[GFN1-xTB (tight binding)] WMo3S6Se2 (space group P-6m2) (remark: doubtful: it relaxed to a cell whose proportions differ from the given one's by over 8%): electron effective mass m* = 0.81 m_e